Q: What does GW (G0W0@PBE) give for LiScBr₄ (Cmmm, No. 65)?
A: The calculated minimum vertical band gap is 4.565 eV.

Q: What does GGA-PBE give for InScO₃ (P6₃/mmc, No. 194)?
A: The compression modulus is 152 GPa.

Task: estimate the PBE+rVV10L result for V₃S₄ (C2/m, No. 12).
Answer: near-Fermi-level density of states (DOS, window half-width ≈ 0.2 eV) 0.467 states/eV per atom, electron spin polarization in an energy window around EF 6.90 % and maximum atom-resolved spin moment 1.557 Bohr magnetons

Task: estimate the MS2 result for a sheet of GaGeTe.
Answer: EA 3.8 eV